First-principles data

Within LAK on r²SCAN geometries, an In atom (bonded to 6 O; 3.97 Å from the defect) at an O vacancy holding one H (charge +1; as H on metal; the missing O was bonded to 1 In, 2 Ga and 1 Zn; nearest metals Ga at 1.8 Å, Zn at 1.8 Å, In at 2.2 Å, Ga at 2.9 Å and In at 3.7 Å) in In-Ga-Zn oxide (amorphous, 2:1:1 metal atomic ratio) (remark: such values missed their lab check, which had only other elements; a learned potential made the glass) is found to have a ¹¹⁵In nuclear quadrupole coupling constant (C_Q) of 137 MHz.
Within r²SCAN+rVV10//rev-vdW-DF2, Rh(hfac)(CO)2(ads) → Rh(CF3C(O)CC(CF3)O)(CO)2(ads) + H(ads) on Rh(211) bearing 5.6 CO per square nanometre (1.78 nm² cell, hfac: hexafluoroacetylacetonate) (remark: the same calculation in rev-vdW-DF2 missed its lab check on clean surfaces' barriers; the slab's lower magnetic state isn't used) is found to have a forward activation barrier from the adsorbed reactant of 1.02 eV and a transition-state energy referenced to the vapor-phase reactant of -2.30 eV.
an individual Pd adatom on a bare (-111)-oriented monoclinic HfO2 substrate was studied in rev-vdW-DF2 (remark: the same calculation in r2SCAN+rVV10 missed its lab check on metal adatoms), where its atomic adsorption energy with respect to the isolated atom (negative means binding) equals -2.050 eV.
Within DD-PBE0 on HSE06 geometries, Al-site Be (BeAl) in sapphire (Al2O3) (charge 0, spin 1/2, about C1 symmetry, nucleus: Al with 6 O at 1.85 to 1.97 Å, 3.35 Å from the atom with the most spin) is found to have a ²⁷Al CQ of 1.85 MHz and a local spin population from Voronoi analysis of 0.000 electrons.
Within optB88-vdW//rev-vdW-DF2, TaBr5 adsorbed on Si-terminated TaSi2(10-12) precovered with 6.5 I per nm² (1.53 nm² cell) (remark: the same calculation in rev-vdW-DF2 missed its lab check on clean surfaces; the surface itself rearranges; an adsorbed state may be short-lived; the search may have missed a lower arrangement of the layer; the clean surface was searched harder than the layer; it binds differently on the clean surface) is found to have a change in adsorption energy relative to the clean surface (positive = weaker binding) of 1.23 eV.
Within r²SCAN+rVV10, one N2 molecule in amorphous-phase Ta3N5 (at one cell's lowest site, centred 2.73 Å from the nearest atom of the undisturbed glass, closest contact N to Ta 2.56 Å) (remark: not checked against measurements; a learned potential made the glass; for the intact gas, which may also react with the glass) is found to have a ΔE_sol (free gas → dissolved state, negative if exothermic) of -0.13 eV and a zero-point energy (ZPE) contribution to the energy of solution of 0.06 eV.
Within r²SCAN+rVV10 on rescaled r²SCAN geometries, the S interstitial (S_i) in TiSi in Pnma, orthorhombic (most stable site, S next to 4 Ti and 4 Si, S taken from S2 gas) (remark: not checked against measurements) is found to have a solution energy without ZPE correction of 2.25 eV and a ZPE-corrected solution energy (ZPE from r2SCAN) of 2.29 eV.
Within r2SCAN, an extra H atom in amorphous Ti47N33O20 (mean over cells, at the highest saddle of the easiest endless path) (remark: a learned potential made the glass) is found to have a dNN of H of 1.63 angstrom and a H coordination number of 3.3.
The recoil ejection of MoO from the surface of Mo(110), with half a layer of O in threefold hollows (2×1), then modified (added F: 7.2 per nm²) (kick along the outward normal to the group MoO as a whole with ligands that it shared with its neighbours, which has 10 Mo-Mo, 1 Mo-F, 1 Mo-O and 2 O-Mo bonds to the surface and whose Mo lies 1.42 Å below the highest atom, 1.12 nm² cell at 0 K, one trajectory after a recoil of 15.35 eV) was studied in r²SCAN molecular dynamics, where its ΔE_pot at 10.19 fs equals 2.61 eV, its ΔE_pot at 22 fs equals 3.67 eV, its ΔE_pot at 36.86 fs equals 5.80 eV, its ΔE_pot at 50.81 fs equals 7.00 eV, its ΔE_pot at 65.5 fs equals 6.49 eV and its ΔE_pot at 84.01 fs equals 8.50 eV.
Within HSE06 on r²SCAN geometries, an O atom (bonded to 3 Zn; to 1 Ga and 3 Zn without the defect; 2.12 Å from the defect) at interstitial H (charge -1; as a hydroxyl; nearest metals Ga at 2.4 Å, Zn at 2.4 Å, Zn at 2.8 Å, Zn at 3.0 Å and Zn at 3.1 Å) in Ga-Zn-O in the amorphous phase (Ga:Zn at. ratio 1:5) (remark: such values missed their lab check; a learned potential made the glass; metals trap two of the electrons, and in HSE06 such forms are almost never as stable as charge +1; includes a lasting rearrangement of the glass; the sign means little, as η is near 1) is found to have a NQCC C_Q for ¹⁷O of -2.01 MHz.
Within r2SCAN, Ag on C's site in C in Fd-3m (net spin 3 μB at charge 0 and 2 μB at charge -1) (remark: the spin is unsure; this method missed its lab check) is found to have an acceptor ionization energy (0/-) of 2.90 eV and a (0/-) CTL below the CBM of 1.46 eV.
The S–Zn complex (SO–ZnGa) in beta-Ga2O3 in C2/m, monoclinic (charge +3, at a 6-fold site of Ga and a 4-fold site of O, C1 but nearly Cs symmetry, local vibrational mode: the highest of 2) was studied in RPBE at r²SCAN's lattice (remark: its lab check passed, but had no case like this), where its wave number within the harmonic approximation equals 866 cm⁻¹.
the first transition state in the aqueous cleavage of the Si-Ge bond of Si(GeH3)(OH)2-GeH3 (a cluster model of SiGe) by HF2⁻ (6 further explicit waters, etchant at 1 mol/L, associative path; at this point: Si-F forms) was studied in B3LYP-D4/C-PCM, where its Si–Ge(leaving group) distance equals 2.389 angstrom, its magnitude of the unstable-mode frequency equals 88 cm⁻¹, its incipient Si–F bond length equals 2.212 angstrom and its angle between the forming bond and the leaving-group bond equals 79 degrees.
Within HSE06, O_i point defect near the interface of a-La2O3 on a-SiO2 (2.0 Å into the amorphous SiO2 from interface 1, bonded to 1 La + 1 O + 1 Si at charge 0, bonded to 2 Si at charge -2) (remark: one site in one model; the defect moves or rebonds away from this site; its depth differs with its charge; this method missed its lab check) is found to have an a_iso (17O, atom with the most spin, q = -1) of -53.8 MHz.
Within HSE06-D3(BJ)//r²SCAN+rVV10, the reaction O-SiHMe2* + O3 → O-SiMe2(OOOH)* (oxidant's insertion; following O-H* + SiH2Me2 → O-SiHMe2* + H2; the grafted Si is bonded to one O of the surface) on OH-terminated α-cristobalite SiO2(101), 4.9 single SiOH/nm² (1.63 nm² cell) (remark: not checked against measurements; one determinant describes ozone poorly) is found to have an activation barrier relative to the adsorbed state of 0.20 eV, an energy of the transition state above the separated reactants of -0.07 eV, a backward reaction barrier of 3.79 eV and an overall barrier height, largest energy difference between any state and a later, higher one of 0.20 eV.
Within PBEsol ΔSCF on HSE06 geometries, a Ga atom (bonded to 2 O at 1.78 to 2.04 Å and 2 N at 1.91 to 1.92 Å; 2.0 Å from the defect's centre; 0.7 Å into the GaN from the interface at the Ga face (0001) of GaN) at an N vacancy (charge 0; spin moment 1 μB; 1.3 Å into the GaN from the interface at the Ga face (0001) of GaN) in a stack of SiO2/GaN (polar faces) (remark: atoms' shifts narrowly missed their lab check; one small model of the interface; the mean of any spin-split line; atoms move off their sites) is found to have a Ga 2p binding energy shift referenced to the average in the interior of defect-free GaN of 0.16 eV.